According to harmonic transition-state theory on r²SCAN+rVV10//rev-vdW-DF2, the reaction SiH2I2* → SiHI2* + H* on Si-terminated NiSi2(111) precovered with 15.6 Ni per nm² (1.15 nm² cell) (remark: the same calculation in rev-vdW-DF2 missed its lab check on clean surfaces' barriers) has a 300 °C reverse rate constant per site at unit coverages, log10(k/s⁻¹) of 11.9 and a log10 of the fraction of gas-phase collisions with the surface that lead to reaction at 300 °C of 0.0.
At the DFT-r2SCAN level, a Zn atom (bonded to 4 O; 3.48 Å from the defect) at interstitial H (charge +1; as a hydroxyl; nearest metals Ga at 2.4 Å, Zn at 2.4 Å, Zn at 2.5 Å, Ga at 2.6 Å and Zn at 2.7 Å) in amorphous Ga-Zn oxide (Ga:Zn = 1:5) (remark: such values missed their lab check; a learned potential made the glass; the sign means little, as η is near 1) shows a ⁶⁷Zn quadrupolar coupling constant C_Q of 18.5 MHz and a quadrupole asymmetry parameter η of 0.93.
At the HISS level, N_O in amorphous In-Ga oxide (In:Ga = 1:5) (at an O site originally bonded to Ga at 1.86 Å, Ga at 1.89 Å, In at 2.08 Å, Fermi level at the conduction band minimum, against ½N2 and ½O2) (remark: a learned potential made the glass; not checked against measurements, and a related check on crystals missed; one site in one model; includes a lasting rearrangement of the glass) shows a formation energy in charge state +1 of 7.79 eV.
According to DFT-r2SCAN, W at the Hf position adjacent to Y at the Hf position in HfZrO4 (HZO) (Pc, #7) (polar orthorhombic phase, Hf and Zr in alternate (001) planes, charge +1) has an O Bader charge (one atom, 4.0 Å from the defect center) of -1.34 e.
According to rev-vdW-DF2//r²SCAN+rVV10, atomic N adsorbed on GaN(10-10), with one NH2 on each top Ga and one H on each top N (coverage 1.01 per nm², reacted: N2H2 (with NH2 from the surface, on Ga)) (remark: not checked against measurements; other products may be lower) has a reactive adsorption energy from the gas (negative if exothermic) of -2.94 eV.
At the DFT-PBEsol level, Ta adatom at a close-packed Pt(100) step (remark: the same calculation in r2SCAN+rVV10 missed its lab check on barriers; the adatom is metastable, as it's lower once it enters or rearranges the surface) shows a hop barrier on the terrace at the top of the step of 2.054 eV, an activation energy for adatom hopping along the foot of the step of 1.100 eV, a step-descent barrier by hopping, from the upper step edge of 2.377 eV, an ES barrier for descent by hopping, E_saddle(step) − E_saddle(terrace) of 0.606 eV, an activation energy for step descent via the exchange mechanism, starting at the upper edge of 0.205 eV and a ΔEES for the exchange mechanism, ETS(descent) − ETS(terrace) of -1.567 eV.
At the binary-encounter-Bethe (BEB) theory on G0W0 levels//ωB97X-D3(BJ) level, gaseous Ru(C2Me2)(CO)4 (name: (2-butyne)tetracarbonylruthenium) (remark: not checked against measurements) shows a total electron-impact ionization cross section Q_ion(70 eV) of 28.6 Å², a total electron-impact ionization cross section Q_ion(100 eV) of 28.4 Å², a total electron-impact ionization cross section Q_ion(200 eV) of 23.4 Å², a total electron-impact ionization cross section Q_ion(500 eV) of 14.1 Å² and a total electron-impact ionization cross section Q_ion(1000 eV) of 8.67 Å².
At the rev-vdW-DF2 level, HCOO(ad) on a Mo(110) slab preloaded with 2.3 C5H4Et groups per nm² (1.75 nm² cell) shows a shortest adsorbate-to-substrate O–Mo bond distance of 2.15 angstrom, a shortest adsorbate-to-substrate C–Mo bond distance of 2.25 angstrom, a d(O–C) in the adsorbate of 1.37 angstrom and a d(C–H) in the adsorbate of 1.10 angstrom.
According to DFT-HSE06, F at the O position adjacent to Y at the Zr position in monoclinic zirconium dioxide (P2_1/c, #14) (charge +1, spin 1/2, on the O site with 3 Zr at a mean 2.09 Å, about C1 symmetry, nucleus: Y with 6 O at 2.17 to 2.40 Å and 1 F at 2.23 Å, part of the defect, 2.4 Å from the atom with the most spin) has a net spin within the atom's Voronoi cell of -0.001 electrons, a net s-electron spin within the atom's projector augmented-wave sphere of -0.001 electrons, an integrated d spin density inside the atomic PAW sphere of -0.002 electrons and a f-orbital spin population in the atom's PAW sphere of 0.001 electrons.
At the transition-state theory on r²SCAN+rVV10 level, a single W adatom on Cu(111) with Sn in a quarter of its top layer (remark: not checked against measurements; the adatom is metastable, as it's lower once it enters or rearranges the surface; functionals disagree on its spin; the added element's arrangement is assumed; the prefactor is assumed, and may be tenfold off) shows a site-exchange rate per path with a top-layer atom, 25 °C of 9.8e-05 s⁻¹, a site-exchange rate per path with a top-layer atom, 100 °C of 0.19 s⁻¹, a site-exchange rate per path with a top-layer atom, 250 °C of 1100 s⁻¹ and a site-exchange rate per path with a top-layer atom, 400 °C of 130000 s⁻¹.
At the HSE06 on r²SCAN geometries level, an O atom (bonded to 1 In and 3 Zn; 2.88 Å from the defect) at an O vacancy (charge +2; the missing O was bonded to 1 Ga and 3 Zn; nearest metals Ga at 2.0 Å, Zn at 2.1 Å, Zn at 2.7 Å, Zn at 2.8 Å and Ga at 3.4 Å) in amorphous InGaZnO_x (In/Ga/Zn molar ratio 1/3/6) (remark: such values missed their lab check; a learned potential made the glass) shows a C_Q(¹⁷O) of -1.19 MHz.
According to DFT-r2SCAN, vacancy-mediated Sb diffusion in TiN (titanium mononitride) (Fm-3m, #225) (on Ti's site, paired with a vacancy of Ti) has a Bader charge of Sb in the lowest-energy configuration of 2.35 e, a magnetic moment of the antimony atom in the minimum-energy configuration of 0 μB, a defect relaxation volume in the ground state of 4.5 Å3 and a shortest Sb-N distance in the lowest-energy state of 2.06 angstrom.
According to ωB97M-V/SMD//B3LYP-D4 with no outer waters and a literature proton hydration energy, the acid ionization [TaO(C2H4NO2)2(OH)(H2O)](aq) ⇌ H⁺(aq) + [TaO(C2H4NO2)2(OH)2]⁻(aq) (ligand, in any protonation state: glycinate) (remark: this method missed its lab check; the method's mean absolute error on like measurements is 4.1 log units) has a −log Ka at 25 °C of 6.7 and a ΔG° of reaction at 25 °C of 38.4 kJ mol⁻¹.
At the HSE06 on r²SCAN geometries level, InGaZnO4:Mn (R3m, 11.1% substitution on the In site, [Mn] = 1.4×10²¹ cm⁻³) (crystal with Ga and Zn in separate layers, periodic array of neutral dopants, at the undoped r2SCAN lattice, no spin-orbit coupling) (remark: not checked against measurements; other states lie between the host-like edges) shows a calculated Eg(doped) − Eg(undoped), taken between host-like band edges of 0.080 eV and a calculated doped-supercell band gap (filled to empty bands, sampled k-points) of 2.301 eV.
According to RPBE ΔSCF on r²SCAN+rVV10 geometries, an N atom (bonded to 2 N, and to Co of the surface) of intact adsorbed benzotriazole on clean Si-Co-Si trilayer-terminated CoSi2(111) (coverage 0.91 per nm²) (remark: its lab check passed, but had no case like this) has a N 1s BE (vs. EF, one-point calibration to experiment) of 400.49 eV.
At the DD-PBE0 on HSE06 geometries level, Ti on Hf's site in HfSiO4 (I41/amd) (charge -2, spin 1, about Cs symmetry, nucleus: Si with 4 O at 1.60 to 1.64 Å, 3.66 Å from the atom with the most spin, mean of 2 alike) shows a net spin within the atom's Voronoi cell of 0.003 electrons.
At the HSE06 on r²SCAN geometries level, an O atom (neighbours In at 2.10 Å (which has 5 O), In at 2.14 Å (5 O), In at 2.19 Å (5 O); 3.18 Å from the defect) at an O vacancy (charge +2; the missing O was bonded to 3 In; nearest metals In at 2.3 Å, In at 2.5 Å, In at 3.2 Å, In at 3.6 Å and In at 3.7 Å) in non-crystalline In-Zn oxide of metal composition In:Zn = 5:1 (remark: such values missed their lab check; a learned potential made the glass; includes a lasting rearrangement of the glass; the sign means little, as η is near 1) shows a C_Q(¹⁷O) of 4.55 MHz and a quadrupole asymmetry parameter η of 0.98.
At the LAK ΔSCF on r²SCAN geometries level, non-crystalline In-Ga oxide of metal composition In:Ga = 1:1 (defect-free) (remark: such values missed their lab check; a learned potential made the glass) shows a change in the mean O 1s − In 3d binding-energy difference relative to crystalline In2O3, highest of 8 quenched samples of 0.17 eV and a between-sample variability (1 s.d.) of the shift in the mean O 1s binding energy referenced to In 3d, for 8 quenched samples of 0.06 eV.
According to PBE0-D3(BJ)/SMD//B3LYP-D4, Zn-O bond breaking in Zn(OH)(H2O)2-OSn(OH)3 by aqueous oxalic acid, (COOH)2, as a cluster model of an oxide of In, Ga, Zn or Sn (IGZO, ITO and the like) (3 further explicit waters, etchant at 1 mol/L, a path on which the metal first binds the new group) (remark: this method missed its lab check; includes the metal's uptake of water; the metal may hold too few waters; forms with a further bridge, which can be much lower, were left out) has a relative Gibbs energy of the post-reaction complex (25 °C, separated reactants as zero) of -145.1 kJ mol⁻¹.
According to binary-encounter-Bethe (BEB) theory on G0W0 levels//ωB97X-D3(BJ), gaseous AuF2 (name: gold difluoride) (remark: not checked against measurements) has a total electron-impact ionization cross section Q_ion(200 eV) of 7.12 Å², a total electron-impact ionization cross section Q_ion(500 eV) of 4.61 Å² and a total electron-impact ionization cross section Q_ion(1000 eV) of 2.91 Å².
At the r²SCAN+rVV10 level, a single Sn adatom on Ru(0001), with a full layer of H in fcc hollows shows an adatom–Ru bond length (shortest) at the most stable site of 2.72 angstrom, a zad − z_top(clean) at the lowest-energy site of 1.25 angstrom, a q_Bader at the most stable adsorption site of 0.54 e and a magnitude of the Hirshfeld atomic spin population N↑ − N↓ of the adatom at the minimum-energy site of 0.00 μB.
According to DFT-HSE06, Zr in an interstitial position in cubic indium(III) phosphide (F-43m, #216) (in the lowest form on its migration path) (remark: the same calculation in r2SCAN missed its lab check) has a relaxation volume (charge state +4, electron reservoir at the VBM) of 38.3 Å3 and a relaxation volume at charge +4, Fermi level at the bottom of the conduction band of 95.1 Å3.
According to r²SCAN+rVV10//rev-vdW-DF2, SiH2Cl2* → SiH2Cl* + Cl* on Ni/Si-terminated NiSi(111) with 1.9 (EtCp) per nm² already adsorbed (1.54 nm² cell) (remark: the same calculation in rev-vdW-DF2 missed its lab check on clean surfaces' barriers; only an estimate, as no saddle converged; the clean surface's cell may differ in width; the clean surface's value is doubtful; it binds differently on the clean surface; the top lies below the separated reactants or products) has a change in transition-state energy from the clean surface, with both energies relative to the gas of -0.37 eV.
At the PBEsol ΔSCF on r²SCAN+rVV10 geometries level, a surface N atom (bonded to 2 Si, and to Ga of the adsorbate; 0.3 Å below the adsorbate-free surface's top heavy atom; one of 3 alike) beside reacted GaEt3 (split into C2H5Ga (on N) and 2 × C2H5 (on Si)) on beta-Si3N4 (0001) (clean surface) (coverage 0.67 per nm²) (remark: its lab check passed, but had no case like this; the surface is metastable, as it has a lower form; other products may be lower) shows a N 1s core-level binding energy (CLBE, from the surface's pre-adsorption vacuum level, aligned to one measured peak) of 402.44 eV and a ΔEB(N 1s) relative to the substrate line of -0.37 eV.
According to r²SCAN+rVV10, the band of the rock of CH3 bonded to Si (the 3rd highest in wavenumber of 3 such; one mode per cell) at the reacting site after the step SiMe3(NMe2) → SiMe3* + NMe2* on clean alpha-Al2O3 (0001) (1.4 nm² cell) (remark: not checked against measurements; other bonds also changed, which the equation doesn't show; the product may have lower forms) has an infrared band strength per cell for out-of-plane polarisation of 0.0 km/mol.
According to DFT-r2SCAN, Cu interstitial near the amorphous Al2O3/amorphous InGaZn4O7 interface (1.8 Å into the amorphous Al2O3 from interface 1, bonded to 4 O at charge +3, bonded to 4 O at charge +1) (remark: one site in one model; one charge is only metastable; the glass itself may hold the carrier; not converged with the cell's size; the same calculation in HSE06 missed its lab check) has a defect level (+3/+2) above EV of a-InGaZn4O7 of -0.20 eV.
According to DFT-HSE06, Pt on Si's site near the interface of pseudomorphic Si0.75Ge0.25 on Si(001) (1.9 Å into the Si from interface 1, at a site bonded to 4 Si) (remark: one site in one model; one charge is only metastable) has an ε(+2/+1) − E_VBM, Si0.75Ge0.25 of -0.19 eV, a depth of the (+2/+1) level below the Si0.75Ge0.25 conduction band minimum of 1.10 eV, a Fermi energy relative to the Si VBM at which charge states +2 and +1 are equally stable of 0.08 eV, a depth of the (+2/+1) transition level below the Si conduction band edge of 1.05 eV, an ε(-1/-2) − E_VBM, Si0.75Ge0.25 of 0.98 eV and a depth of the (-1/-2) level below the Si0.75Ge0.25 conduction band minimum of -0.07 eV.
According to DFT-PBEsol, the H-doped Σ3 (111)[1-10] coherent twin grain boundary of fcc Ir (1.3 solute atoms per nm²) (remark: the same calculation in r2SCAN missed its lab check; the solute's site lies off the boundary plane) has a solute segregation energy from its most stable site in bulk Ir to the most favourable segregation site (negative for exothermic segregation) of 0.00 eV.
At the r²SCAN+rVV10 with HSE06 band edges level, vanadium at the Sb position in orthorhombic antimony sulfide (on the 4c site with 5 S neighbours at a mean 2.70 Å) (remark: less sure for a partly filled d or f shell; this method missed its lab check) shows a charge-state transition level (2+/+) referenced to the VBM of 0.48 eV, a charge-state transition level (2+/+) under the CBM of 1.35 eV, a charge-state transition level (+/0) referenced to the VBM of 0.75 eV, a charge-state transition level (+/0) under the CBM of 1.07 eV, a charge-state transition level (0/-) referenced to the VBM of 1.09 eV and a charge-state transition level (0/-) under the CBM of 0.74 eV.
According to HSE06 on r²SCAN+rVV10 geometries, 2L MoSi2N4 (parallel, AbBcBbA BcCaCcB) (under a vertical pressure of 4 GPa, sites lettered from the bottom, anions in capitals) (remark: not checked against measurements) has a valence-band maximum (VBM) at Γ vs. vacuum above the slab of -5.525 eV, a fraction of the VBM probability density in layer 1 from the bottom of 95 %, a fraction of the VBM probability density in layer 2 from the bottom of 5 %, an EC(K) − E_vac,top of -3.455 eV, a fraction of the CBM state localized on layer 1 from the bottom of 0.00 % and a fraction of the CBM state localized on layer 2 from the bottom of 100 %.
According to LC-ωPBE-D3(BJ)/SMD//B3LYP-D4, the aqueous oxidation of the Ge-H bond of GeH(SiH3)2-H (a cluster model of SiGe) by HO2⁻ (3 further explicit waters, etchant at 1 mol/L, one-step oxidation) (remark: this method missed its lab check; the change with temperature is unreliable; ωB97M-V's barriers for Ge and SiGe are far above those from measured etch rates) has a log10 of the per-bond transition state theory rate in s⁻¹ at 80 °C in 1 M etchant of -11.2.
At the r²SCAN+rVV10//rev-vdW-DF2 level, Al(CH3)3 adsorbed on the Al-terminated Al3Ta(110) surface pre-covered by 5.7 I nm⁻² (1.4 nm² cell) (remark: a rough estimate, and no saddle) shows a penetration energy of the molecule through the preadsorbed layer vs. gas phase of 0.13 eV.